Calculated properties

monoclinic ZrO2 (P21/c), Ga on Zr's site next to a vacancy of O, charge -2, spin 1/2, on the O site with 3 Zr at a mean 2.09 Å, about C1 symmetry, nucleus: Zr with 7 O at 2.05 to 2.28 Å, 3.38 Å from the atom with the most spin / r2SCAN on HSE06 geometries (remark: hardly checked against measurements for such a metal; the orbital term is left out, and may be large; the isotropic part lacks core polarization; in a test radical the isotropic part was over 25% off the all-electron value) / ⁹¹Zr anisotropic hyperfine coupling constant b (A∥ = a + 2b): -1.48 MHz
near-interface hydrogen interstitial in SiO2/Si(001) model 2, 7.0 Å into the Si from interface 2, bonded to 2 Si at charge +1, bonded to 1 Si at charge -1 / TASK (remark: one site in one model; a metastable level in HSE06; its depth differs with its charge; the same calculation in HSE06 missed its lab check) / ε(0/-1) − E_VBM, Si: 0.62 eV
hydroxylated m-HfO2(-111) slab, 2.3 OH nm⁻² terminal and 2.3 OH nm⁻² bridging, after exchanging 3.1 OH per nm² for Cl, one impact of a neutral 25 eV Ar atom, normal incidence, impact parameters 0.33 Å to Hf (1.4 Å deep) and 1.66 Å to O (0.9 Å deep), slab at 0 K, depth measured from the topmost host atom, positive inward / r2SCAN molecular dynamics (remark: one trajectory, not a mean) / kinetic energy (KE) of the bombarding particle after 1.2 fs: 25.04 eV / kinetic energy (KE) of the bombarding particle after 7.1 fs: 25.07 eV / kinetic energy (KE) of the bombarding particle after 13 fs: 25.06 eV / kinetic energy (KE) of the bombarding particle after 18.9 fs: 24.34 eV / kinetic energy (KE) of the bombarding particle after 24.9 fs: 17.34 eV / kinetic energy (KE) of the bombarding particle after 30.1 fs: 1.62 eV
second transition state in the aqueous oxidation of the Ge-Si bond of Ge(OH)2-Si on an edge of a ten-atom cage cut from silicon and capped with H, as on a (100) face, with Si elsewhere (a cluster model of SiGe) by HO2⁻, 3 further explicit waters, etchant at 1 mol/L, multistep oxidation; at this point: Ge-O forms, Ge-Si breaks and O-O breaks / ωB97M-V/SMD//B3LYP-D4 / bond order (Wiberg) of the Ge–Si linkage to the departing fragment: 0.34 / intrinsic atomic orbital (IAO) charge on the Ge center: 0.66 e / IAO atomic charge on the departing Si atom: 0.57 e / Wiberg bond order of the Ge–O bond being formed: 0.17
OH-terminated α-cristobalite SiO2(101) with 4.9 single Si-OH groups per nm², band of the bend of SH bonded to Mo (one mode per cell) at the reacting site after the step O-MoOCl3* + H2S → O-MoOCl2(SH)* + HCl (earlier: MoOCl4 binds at O-H and loses Cl as HCl), cell area 1.6 nm² / rev-vdW-DF2 (remark: such values missed their lab check in r2SCAN+rVV10; the product may have lower forms; less sure, as it couples to atoms that were held) / ν̃_harm: 738 1/cm
amorphous In-Ga oxide (In:Ga = 1:5), Ga atom (bonded to 5 O; 3.30 Å from the defect) at an O vacancy (charge +2; the missing O was bonded to 3 Ga; nearest metals Ga at 1.8 Å, Ga at 1.9 Å, Ga at 3.3 Å, Ga at 3.5 Å and Ga at 3.6 Å) / r²SCAN (remark: not checked against measurements; a learned potential made the glass; includes a lasting rearrangement of the glass; without the cell's charged background, about 0.2 eV higher per unit of positive charge; with the core hole its sign may differ) / Ga 1s binding energy shift in the initial-state approximation, relative to the Ga mean in the pristine film: 0.05 eV / initial-state chemical shift of the Ga 1s XPS binding energy from the same atom's defect-free value: -0.16 eV
heterogeneous reaction ZrI4(gas) + 2 SiHCl3(gas) + 4 H2(gas) → ZrSi2(solid) + 6 HCl(gas) + 4 HI(gas) / r2SCAN+rVV10//rev-vdW-DF2 (remark: this method missed its lab check, putting depositions too far uphill) / ZPE-uncorrected reaction energy (electronic energies only): 8.12 eV / Gibbs free energy of reaction at 200 °C and 1 bar partial pressure of each gas: 6.00 eV / Gibbs free energy of reaction at 300 °C and 1 bar partial pressure of each gas: 5.59 eV / Gibbs free energy of reaction at 400 °C and 1 bar partial pressure of each gas: 5.19 eV
Si–O bond rupture in Si(OH)3-OH on reaction with H3PO4 in aqueous medium, associative pathway, 6 additional explicit waters, etchant concentration 1 mol/L / PBE0-D3(BJ)/SMD//B3LYP-D4 (remark: this method missed its lab check; the change with temperature is unreliable) / base-10 logarithm of the per-bond Eyring rate in s⁻¹ at 80 °C and an etchant concentration of 1 mol L⁻¹: 1.7 / base-10 logarithm of the per-bond Eyring rate in s⁻¹ at 160 °C and an etchant concentration of 1 mol L⁻¹: 1.8
HfSiO4 (I41/amd), Y_Hf–Al_Si center, charge -1, spin 1/2, about Cs symmetry, nucleus: Al with 4 O at 1.70 to 1.79 Å, part of the defect, 1.79 Å from the atom with the most spin / DD-PBE0 on HSE06 geometries (remark: the isotropic part lacks core polarization) / isotropic hyperfine parameter a for ²⁷Al: -23.1 MHz / ²⁷Al anisotropic hyperfine constant b (A∥ = a + 2b): 1.51 MHz
otherwise clean GaN(10-10) surface, reaction SiH4(g) + NH2* → NH(SiH3)* + H2(g) (exchange with a surface group; the molecule's Si atom gives one of its own H atoms to the leaving group, and takes the surface's) at a surface Ga atom, neighbouring N site occupied by H, cell area 1.32 nm² / RPBE//r2SCAN+rVV10 (remark: not checked against measurements; the reference surface relaxed to a lower form; the surface rearranged as it relaxed) / reactant adsorption energy (negative if bound): 0.10 eV
pristine (0001) facet of Co, ordered monolayer of the carboxylic acid C7H5F9O2 (R-COOH → RCOO* + ½ H2, R = 1H,1H,2H,2H-perfluorohexyl), surface density 2.72 molecules per nm², 1 in each cell / BEEF-vdW on rev-vdW-DF2 geometries (remark: not checked against measurements) / energy of reaction per attached molecule starting from the unfunctionalised substrate and the gas (negative if downhill): -1.11 eV / substrate work function before coating: 5.14 eV
Cr adatom on monolayer 1H-MoS2 (free-standing, one S vacancy in the upper face) under 2% biaxial tension / r2SCAN+rVV10 (remark: this method missed its lab check; the top is a crossing of two electronic states) / ETS − E_free atom for penetration through the sheet: 0.74 eV / transition-state energy for passing through the sheet, relative to bulk Cr: 4.48 eV / transition-state energy of through-layer migration, adatom on the pristine layer as reference: 2.25 eV